Simulation summary

Q: What does DFT (r2SCAN) give for B2NP [No. 122] (-1% uniaxial strain parallel to [100])?
A: The unit cell dimension c is 8.139 Å, the calculated density is 3.236 g/cm³, the average nearest-neighbor distance is 1.710 Å, the smallest first-neighbour distance of boron is 1.638 Å, the d_max from B to its first coordination shell is 1.643 Å and the average transverse strain is 0.191 %.

Task: estimate the hybrid DFT (HSE06) result for ordered MgSe0.5Te0.5 [No. 160] ((0001) biaxial strain, ε = -3.6%).
Answer: calculated VBM–CBM gap 2.42 eV

Task: estimate the DFT (PBEsol) result for ruthenium zinc phosphide (Ru2ZnP) [No. 123].
Answer: lowest optical phonon frequency at Γ (imaginary shown as negative) 77.03 cm⁻¹

Task: estimate the DFT (PBEsol) result for calcium scandium telluride (CaSc2Te3) [No. 164].
Answer: calculated VBM–CBM gap 0.00 eV